am-InGaZnO4, O atom (bonded to 2 In and 1 Ga; 3.29 Å from the defect) at an O vacancy holding one H (charge +1; as H on metal; the missing O was bonded to 2 In and 1 Zn; nearest metals In at 2.0 Å, In at 2.2 Å, Zn at 2.6 Å, Ga at 3.4 Å and Ga at 3.6 Å) by HSE06 on r²SCAN geometries (remark: such values missed their lab check; a learned potential made the glass; includes a lasting rearrangement of the glass) => ¹⁷O quadrupole coupling C_Q (eQV_zz/h) 3.84 MHz